Simulation summary

r2SCAN-D4//ωB97X-D3(BJ) run on the gas-phase insertion NiCl2 + SiF2 → Ni(SiClF2)Cl (remark: the same calculation in ωB97M-V missed its lab check on transition metals' reaction enthalpies; the bond is only partly broken in the product) finished: H(products) − H(reactants) at 298 K = -158.7 kJ/mol
rev-vdW-DF2 run on adsorbate-free α-Al2O3(1-102), ordered monolayer of the carboxylic acid C9H18O2 (R-COOH → RCOO* + H*, R = octyl, H* on a surface anion) (remark: not checked against measurements; a small difference, which magnifies errors) finished: energy change per molecule added on taking the packing density from 2.74 to 4.11 per nm² (negative if energy is released) = -3.8 eV